| formula | case | functional | remark | initial-state O 1s binding-energy shift (relative to its element's mean in the defect-free film) [eV] | initial-state O 1s binding-energy shift (relative to the same atom without the defect) [eV] |
|---|---|---|---|---|---|
| low-density a-InGaZnO₄ model with ρ = 5.53 g·cm⁻³ | O atom (bonded to 1 In and 2 Ga; 2.86 Å from the defect) at interstitial H (charge +1; as a hydroxyl; nearest metals Ga at 2.4 Å, Ga at 2.5 Å, In at 2.7 Å, Ga at 2.8 Å and In at 3.5 Å) | r²SCAN | not checked against measurements; a learned potential made the glass; without the cell's charged background, about 0.2 eV higher per unit of positive charge; with the core hole its sign may differ | 0.54 | 0.41 |